At the r²SCAN level, TaZnGa2 (space group Cmmm) shows a net spin moment of 0.0 Bohr magnetons per atom.
At the HSEsol level, LuBaHO<sub>2</sub> (space group P3<sub>1</sub>, trigonal) shows a formation enthalpy of -2.6 eV/atom.
At the r²SCAN+U level, copper metaborate CuB₂O₄ (remark: the magnetic order is undecided) shows a max. atomic moment of 0.73 μ_B, a J<sub>s</sub> of 0.13 T and an energy change from FM to the most stable non-FM ordering of -3 meV per magnetic atom.
According to r²SCAN, Cu<sub>2</sub>NiCaSr<sub>2</sub> (space group Cmcm, orthorhombic) has a formation enthalpy of 0.0 eV/atom.
At the GW (G0W0 from r²SCAN) level, ordered Mg<sub>0.25</sub>Cd<sub>0.25</sub>Zn<sub>0.5</sub>Se (space group I-4, tetragonal) (start: r²SCAN) shows a calculated band gap E<sub>g</sub> of 2.8 eV.
At the HSE06 level, Tl4Au6Se5 (space group P31m) shows a calculated direct band gap of 1.52 eV and a calculated SOC-corrected band gap of 1.17 eV.
According to r²SCAN+rVV10, LiTl5Ag4S10 (space group I-4) has a bulk modulus of 51 GPa.
At the HSE06 level, Mo<sub>3</sub>Ce<sub>2</sub>O<sub>12</sub> (space group P-42<sub>1</sub>m, tetragonal) shows a calculated band gap E<sub>g</sub> of 2.7 eV.